Calculated properties

We ran HSE06 on Cs2K2Ag2SbBi (Pm) (remark: doubtful: it includes the strain energy of another functional's geometry) and found that its energy of mixing from K4Ag2SbBi and Cs4Ag2SbBi in the Amm2 structure is 16.85 meV/atom.